Calculated properties

HSE06 on r2SCAN geometries predicts that a Ga atom (neighbours O at 1.86, 1.89, 2.01 and 2.27 Å; nearest metal Zn at 3.00 Å; 1.81 Å from the defect) with the most spin in its sphere at an O vacancy holding one H (charge 0; as H on metal; the missing O was bonded to 2 Ga and 1 Zn; nearest metals Ga at 1.8 Å, Ga at 2.0 Å, Zn at 2.1 Å, Ga at 2.9 Å and Ga at 3.6 Å) in a-InGaZnO (In:Ga:Zn = 1:4:1) (remark: not checked against measurements; a learned potential made the glass; it may ionize in a larger cell; this method's Ga and In couplings were 30 to 70% too small in two measured radicals; the isotropic part lacks core polarization; this form is never the stable one in HSE06) has an isotropic component of the ⁶⁹Ga hyperfine coupling tensor of 3952 MHz, a ⁶⁹Ga principal hyperfine coupling (smallest in magnitude) of 3886 MHz, an intermediate-magnitude principal value of the ⁶⁹Ga hyperfine tensor of 3888 MHz and a principal value of A(⁶⁹Ga) with the largest magnitude of 4083 MHz.